Calculated properties

## LiRuO2 (Pnnm, No. 58)
DFT (r2SCAN) results
unscreened plasma energy of the conduction electrons: 3.73 eV
minimum unscreened ħω_p over polarizations: 2.27 eV
lowest bulk plasmon energy: 9.93 eV
solar-weighted absorptance of an optically thick sample: 52 %
T_lum (film thickness 10 nm): 41 %
width of the photon-energy range with hyperbolic dispersion: 0.85 eV

## YPtAl2 (Cmcm)
DFT (r2SCAN) results
plasma energy ħω_p: 4.08 eV
Fermi-surface rms average of v_F: 6.12 ×10⁵ m/s
interconnect figure of merit ρλ: 19.1 ×10⁻¹⁶ Ω m²
lowest plasma frequency ω_p: 3.16 eV
highest plasma frequency ω_p in any direction: 5.07 eV
ρλ product along the best axis: 12.6 ×10⁻¹⁶ Ω m²